DFT results

- Nb11Ta (Cmmm): DFT-r2SCAN elastic Debye temperature 235.4 K
- In3Ga2As5 (C2): rev-vdW-DF2 calculated band gap 0.00 eV
- MgCu2I4 (I-42m): DFT-r2SCAN elastic Debye temperature 154.6 K
- TlSr2BiO5 (Immm): SevenNet-l3i5 (machine-learned potential) bulk modulus 78 GPa
- Co4PtFe (Pmm2): BEEF-vdW volume 12.1 Å³/atom
- ZrAuCuIn (F-43m): PET-OMat-S (machine-learned potential) lowest optical phonon at the zone centre (negative if imaginary) 102.1 cm⁻¹
- CSe2 (P4_2/mnm), at p = 1 GPa: DFT (LDA) mean electron effective mass 0.57 m_e
- YIr2Zn3 (P6/mmm): DFT-r2SCAN formation energy -0.48 eV/atom
- Nb2Pb (I4/mmm): RPA@r2SCAN formation energy 0.04 eV/atom
- PdCoNiSi6 (Imm2): DFT-r2SCAN density of states within about 0.2 eV of the Fermi level 0.141 states/eV per atom
- Ba2NiCu3Si2 (P3m1): DFT-HSE06 calculated band gap 0.00 eV
- ScCr2Si2 (I4/mmm), at the lattice parameters of SmCr2Si2: TASK density of states within about 0.2 eV of the Fermi level 0.405 states/eV per atom, largest spin moment on one atom 3.356 μB